Calculated properties

RhTeI (C2/m)
functional: r2SCAN+rVV10
hole mass in the heaviest direction: 1.68 mₑ
holes' distance to the next band at their edge: 0.47 eV
electrons' least distance to the next band, among the states near their edge: 0.26 eV
holes' least distance to the next band, among the states near their edge: 0.08 eV
mean hole mass within the layers: 1.24 mₑ

CrSeI (Pmmn)
functional: r2SCAN+rVV10
hole mass in the heaviest direction: 3.14 mₑ
holes' distance to the next band at their edge: 0.09 eV
electrons' least distance to the next band, among the states near their edge: 0.00 eV
holes' least distance to the next band, among the states near their edge: 0.00 eV

HfSb$_{2}$S$_{5}$ (C2/m)
functional: r2SCAN+rVV10
hole mass in the heaviest direction: 3.26 mₑ
holes' distance to the next band at their edge: 0.22 eV
electrons' least distance to the next band, among the states near their edge: 0.04 eV
holes' least distance to the next band, among the states near their edge: 0.05 eV
mean hole mass within the layers: 0.96 mₑ

InSb$_{2}$Se$_{4}$Br (C2/m)
functional: r2SCAN+rVV10
hole mass in the heaviest direction: 1.99 mₑ
holes' distance to the next band at their edge: 0.39 eV
electrons' least distance to the next band, among the states near their edge: 0.16 eV
holes' least distance to the next band, among the states near their edge: 0.08 eV
mean electron mass within the layers: 0.26 mₑ

BiSbTe$_{2}$S (R3m)
functional: r2SCAN meta-GGA
hole mass in the heaviest direction: 0.15 mₑ
holes' distance to the next band at their edge: 1.03 eV
electrons' least distance to the next band, among the states near their edge: 0.46 eV
holes' least distance to the next band, among the states near their edge: 0.94 eV
complexity factor of the electrons in r2SCAN: 0.90

CuHfTaS$_{5}$ (Cmc2$_{1}$)
functional: r2SCAN+rVV10
hole mass in the heaviest direction: 4.74 mₑ
holes' distance to the next band at their edge: 0.30 eV
electrons' least distance to the next band, among the states near their edge: 0.00 eV
holes' least distance to the next band, among the states near their edge: 0.20 eV
hole mass in the lightest direction within the layers: 0.19 mₑ
ratio of the heaviest to the lightest hole mass within the layers: 4.1

TlBa2BiS4 (Cm)
functional: r2SCAN+rVV10
hole mass in the heaviest direction: 0.41 mₑ
holes' distance to the next band at their edge: 0.98 eV
electrons' least distance to the next band, among the states near their edge: 0.48 eV
holes' least distance to the next band, among the states near their edge: 0.88 eV
mean mass of the heavier carrier: 0.35 mₑ

NiHfS$_{2}$Br$_{2}$ (R$\bar{3}$m)
functional: r2SCAN+rVV10
hole mass in the heaviest direction: 31.41 mₑ
holes' distance to the next band at their edge: 0.00 eV
electrons' least distance to the next band, among the states near their edge: 0.51 eV
holes' least distance to the next band, among the states near their edge: 0.00 eV

Sr3Sc2O5Te (P4/mmm)
functional: r2SCAN+rVV10
remark: or more
hole mass in the heaviest direction: 50 mₑ

Ba2HfPoO6 (R-3)
functional: r2SCAN meta-GGA
hole mass in the heaviest direction: 0.55 mₑ
holes' distance to the next band at their edge: 1.83 eV
electrons' least distance to the next band, among the states near their edge: 0.17 eV
holes' least distance to the next band, among the states near their edge: 1.54 eV
distance from the electrons' edge to the other spin's: 0.00 eV
distance from the holes' edge to the other spin's: 0.00 eV

ordered Hg$_{0.5}$Zn$_{0.5}$I$_{2}$ (P2$_{1}$/m)
functional: r2SCAN meta-GGA
hole mass in the heaviest direction: 1.78 mₑ
holes' distance to the next band at their edge: 0.03 eV
electrons' least distance to the next band, among the states near their edge: 0.55 eV
holes' least distance to the next band, among the states near their edge: 0.01 eV
distance from the electrons' edge to the other spin's: 0.00 eV
distance from the holes' edge to the other spin's: 0.00 eV

Rb$_{3}$ScP$_{2}$ (Ibam)
functional: r2SCAN meta-GGA
hole mass in the heaviest direction: 5.10 mₑ
density-of-states mass of the holes: 1.18 mₑ
holes' distance to the next band at their edge: 0.73 eV
holes' least distance to the next band, among the states near their edge: 0.43 eV

CdSbSe2I (C2/m)
functional: r2SCAN+rVV10
hole mass in the heaviest direction: 1.691 mₑ
holes' distance to the next band at their edge: 0.14 eV
limited density-of-states mass of the electrons: 0.78 mₑ

LiMn$_{2}$CuAs$_{2}$ (Ibam)
functional: r2SCAN meta-GGA
hole mass in the heaviest direction: 7.11 mₑ
holes' distance to the next band at their edge: 0.03 eV
electrons' least distance to the next band, among the states near their edge: 0.00 eV
holes' least distance to the next band, among the states near their edge: 0.00 eV
distance from the electrons' edge to the other spin's: 0.00 eV
distance from the holes' edge to the other spin's: 0.00 eV

PbIn$_{2}$Se$_{4}$ (Cccm)
functional: r2SCAN+rVV10
hole mass in the heaviest direction: 2.33 mₑ
holes' distance to the next band at their edge: 0.04 eV
electrons' least distance to the next band, among the states near their edge: 0.40 eV
holes' least distance to the next band, among the states near their edge: 0.00 eV
distance from the electrons' edge to the other spin's: 0.00 eV
distance from the holes' edge to the other spin's: 0.00 eV

In$_{7}$Te$_{10}$ (R32)
functional: r2SCAN+rVV10
hole mass in the heaviest direction: 2.75 mₑ
holes' distance to the next band at their edge: 0.27 eV
electrons' least distance to the next band, among the states near their edge: 0.02 eV
holes' least distance to the next band, among the states near their edge: 0.10 eV
distance from the electrons' edge to the other spin's: 0.00 eV
distance from the holes' edge to the other spin's: 0.00 eV